Calculated properties

CHGNet 0.3.0 (machine-learned potential) run on NaAgN2O4(100) in Fdd2, 9.6 Å film finished: γ_surf = 0.2 J m⁻²
HSE06 run on HfCoGe(001) in Pnma, 3.6 Å film (remark: doubtful: it includes the strain energy of another functional's geometry) finished: γ_surf = 2.4 J m⁻²
HSEsol run on Ta4Ru3Al in P4/mmm, (110) surface, 10.6 Å film (remark: doubtful: it includes the strain energy of another functional's geometry) finished: γ_surf = 2.3 J m⁻²
r2SCAN+rVV10 run on ScNi2Sb(10-10) in P6_3/mmc, 10.9 Å film finished: γ_surf = 2.1 J m⁻²